amorphous SiO₂ slab carrying 4.1 F atoms per nm² of surface, etch step (*O)2SiF2 + HF(g) + HF(g) → (*O)SiF3 + *OH + HF(g) (HF breaking the Si-O back bond, with a second HF as the proton's relay; once the site has reacted with 1 HF), at the Si that starts bonded to F at 1.56, F at 1.57, O at 1.60 and O at 1.60 Å, whose 1.60 Å bond breaks, 1.45 nm² cell; HSE06-D3(BJ)//r²SCAN+rVV10 (remark: not checked against measurements; one patch of a glass that a learned potential made; one site of one small amorphous model; the surface is metastable, as it has a lower form); co-adsorption energy of both molecules before reaction (negative if bound): -0.74 eV; reaction energy (from the separated reactants to the separated products): -0.60 eV; reaction energy (from the separated reactants to the adsorbed products, before desorption): -0.96 eV; desorption energy of the gaseous product: 0.36 eV
β-Si₃N₄(0001) (NH₂: 6.0 nm⁻², NH: 6.0 nm⁻²), etch step (*N)SiF3 + HCl(g) + NH3(g) → *NH + NH3(g) + SiClF3(g) (HCl breaking the last Si-N back bond, with NH3 as the proton's relay; once the site has reacted with 2 HF), 1.50 nm² cell; HSE06-D3(BJ)//r²SCAN+rVV10 with a ωB97M-V cluster correction (remark: not checked against measurements; a proton is already shared or passed in the adsorbed state); co-adsorption energy of both molecules before reaction (negative if bound): -1.58 eV
Si(100)-(2×1):H with one H on each dimer atom, etch step (*Si)2(*SiH)SiF + HF(g) + H2O(g) → (*Si)2SiF2 + *SiH2 + H2O(g) (HF breaking the Si-Si dimer bond, with H2O as the proton's relay), 1.18 nm² cell; HSE06-D3(BJ)//r²SCAN+rVV10 (remark: not checked against measurements); co-adsorption energy of both molecules before reaction (negative if bound): -0.81 eV
GaAs(110) with one OH on each top Ga and one H on each top As, etch step *Ga + *OH + HCl(g) + H2O(g) → *Ga-Cl + H2O(g) + H2O(g) (HCl turning OH into H2O, with H2O as the proton's relay), 1.35 nm² cell; HSE06-D3(BJ)//r²SCAN+rVV10 (remark: not checked against measurements; the surface is metastable, as it has a lower form); co-adsorption energy of both molecules before reaction (negative if bound): -1.11 eV; reaction energy (from the separated reactants to the separated products): -0.36 eV; reaction energy (from the separated reactants to the separated products, at the best site found): -0.91 eV; reaction energy (from the separated reactants to the adsorbed products, before desorption): -1.70 eV